Calculated properties

We ran r2SCAN+U on LiMo₆Cl₁₃ (lithium molybdenum chloride) (P1̄) and found that its avg. Bader charge (Li) is 0.91 e, its avg. Bader charge (Mo) is 1.13 e and its avg. Bader charge (Cl) is -0.59 e. We ran r²SCAN on YRh₄Ga₂Al intermetallic (R3̄m) and found that its reflectivity for light of wavelength 450 nm is 46 %, its reflectivity for light of wavelength 550 nm is 53 %, its reflectivity for light of wavelength 633 nm is 52 % and its reflectivity for light of wavelength 650 nm is 53 %.